Computed values

When interstitial nickel in 4H-SiC (4H polytype, charge 0, atom: Si with 4 C at 1.86 to 1.97 Å and 1 Ni at 2.26 Å, 2.3 Å from the defect) is calculated with r2SCAN, the Bader charge of Si (ground state) is 2.73 e and the change in the Bader charge of Si (from the perfect crystal) is -0.04 e.
We ran r2SCAN on r2SCAN+rVV10 geometries on a surface Si atom (bonded to 4 O, and to N of the adsorbate; 0.1 Å above the adsorbate-free surface's top heavy atom) beside the adsorbed product of the step Hf(NEtMe)4 → Hf(NEtMe)3* + NEtMe* on bare α-quartz SiO2(0001), closed by siloxane bridges (coverage 0.70 per nm²) (remark: the product may have lower forms) and found that its Bader charge of Si (ground state) is 3.19 e and its Bader charge of Si (with the core hole, counting its charge) is 3.25 e.
We ran r2SCAN on a magnesium atom occupying a silicon lattice site next to a silicon antisite on the nitrogen site in β-Si3N4 (charge +1, on the N site with 3 Si at 1.73 Å, atom: Si with 3 N at 1.88 to 2.02 Å, part of the defect) and found that its Bader charge of Si (ground state) is 1.52 e and its change in the Bader charge of Si (from the perfect crystal) is -1.56 e.
We ran r2SCAN on r2SCAN+rVV10 geometries on a surface Si atom (bonded to O and 2 Si, and to Cl of the adsorbate; 1.5 Å below the adsorbate-free surface's top heavy atom) beside reacted SnCl4 (split into Cl3Sn (on Si) and Cl (on Si)) on dimerized Si(100) (2×1) fully covered by OH/H pairs, one per dimer, with the OH groups in line along one side of the row (at a coverage of 0.85/nm²) (remark: the surface is metastable, as it has a lower form; other products may be lower) and found that its Bader charge of Si (ground state) is 1.35 e and its Bader charge of Si (with the core hole, counting its charge) is 0.60 e.